When [Ta(O2)2(OH)3]²⁻(aq) (distorted pentagonal bipyramidal, singlet, ligand bound by 4 O; ligand, in any protonation state: peroxide) is calculated with B3LYP-D4/C-PCM with no outer waters, the minimum Ta–O_ligand bond length is 2.001 Å, the longest bond length from Ta to the ligand's O is 2.050 Å, the min. bond length (Ta-OH) is 2.006 Å and the largest Ta–O(hydroxido) bond distance is 2.060 Å.